First-principles data

Q: What does hybrid DFT (HSE06) give for Ga2GeS (I-42d)?
A: The calculated least direct gap is 1.57 eV.

Task: estimate the DFT (r2SCAN) result for NaInSb (P-3m1).
Answer: net moment 0.0 μB per atom

Task: estimate the DFT (r2SCAN) result for the (110) surface of NiGaAlO4 (P4122).
Answer: surface energy 1.7 J/m²

Q: What does DFT (r2SCAN) give for Mn4FeGe (Cmmm)?
A: The bulk modulus is 105 GPa.